Simulation summary

According to PBEsol on r2SCAN+rVV10 geometries, rutile TiO2 with 2 Al for Ti and 1 O vacancy in 16 formula units (lowest arrangement found, (101) film clamped to the lattice of IrO2, space group Cm, the ideal rutile cell's axes) (remark: not checked against measurements; the rutile cell can't hold a distortion that may lower it; functionals give different space groups; for one orientation of the dopants) has a mean Born effective charge of Al along a of 3.96 e, a mean Born effective charge of Al along b of 3.87 e, a mean Born effective charge of Al along c of 3.46 e, a mean Born effective charge of Ti along a of 5.65 e, a mean Born effective charge of Ti along b of 5.41 e and a mean Born effective charge of Ti along c of 7.11 e.
According to PBEsol on r2SCAN+rVV10 geometries, rutile TiO2 with 2 Al for Ti and 1 O vacancy in 16 formula units (lowest arrangement found, stress-free, space group Fmm2, the ideal rutile cell's axes a ≤ b) (remark: not checked against measurements) has a mean Born effective charge of Al along a of 3.92 e, a mean Born effective charge of Al along b of 3.92 e, a mean Born effective charge of Al along c of 3.47 e, a mean Born effective charge of Ti along a of 5.50 e, a mean Born effective charge of Ti along b of 5.50 e and a mean Born effective charge of Ti along c of 7.13 e.
At the PBEsol on r2SCAN+rVV10 geometries level, rutile-structured TiO₂ with 2 aluminum substituted for titanium and 1 missing oxygen atom per 8 formula units (lowest-energy arrangement considered, -2% biaxial epitaxial strain, (110) film, space group Cm, No. 8, ideal rutile axes ordered a ≤ b) (remark: not checked against measurements) shows a mean Born effective charge of Al along a of 3.41 e, a mean Born effective charge of Al along b of 3.41 e, a mean Born effective charge of Al along c of 3.47 e, a mean Born effective charge of Ti along a of 5.06 e, a mean Born effective charge of Ti along b of 5.06 e and a mean Born effective charge of Ti along c of 6.26 e.
At the PBEsol on r2SCAN+rVV10 geometries level, Al-doped rutile TiO₂ with 1 Al replacing Ti and 1 interstitial H per 8 formula units (most stable ordering in the search, (001) layer under 0% equibiaxial strain, P1 phase, a ≤ b along the ideal rutile axes) (remark: not checked against measurements) shows a mean Born effective charge of Al along a of 3.59 e, a mean Born effective charge of Al along b of 3.53 e, a mean Born effective charge of Al along c of 3.88 e, a mean Born effective charge of Ti along a of 5.72 e, a mean Born effective charge of Ti along b of 5.89 e and a mean Born effective charge of Ti along c of 6.93 e.
According to PBEsol on r2SCAN+rVV10 geometries, rutile-structured TiO₂ with 2 aluminum substituted for titanium and 1 missing oxygen atom per 8 formula units ((101) film with 50% of its lattice mismatch to RuO₂ taken up as strain, most stable arrangement identified, space group P1, axes as in ideal rutile) (remark: not checked against measurements) has a mean Born effective charge of Al along a of 3.46 e, a mean Born effective charge of Al along b of 3.43 e, a mean Born effective charge of Al along c of 3.50 e, a mean Born effective charge of Ti along a of 5.26 e, a mean Born effective charge of Ti along b of 5.19 e and a mean Born effective charge of Ti along c of 6.38 e.
According to PBEsol on r2SCAN+rVV10 geometries, perovskite CaTiO₃:Al,Nb (1 Al_Ti + 1 Nb_Ti per 8 f.u.) (most stable configuration found, fully relaxed, P1̄ symmetry, pseudocubic a ≤ b ≤ c) (remark: not checked against measurements) has a mean Born effective charge of Al along a of 3.92 e, a mean Born effective charge of Al along b of 3.88 e, a mean Born effective charge of Al along c of 3.93 e, a mean Born effective charge of Nb along a of 7.87 e, a mean Born effective charge of Nb along b of 7.79 e and a mean Born effective charge of Nb along c of 7.98 e.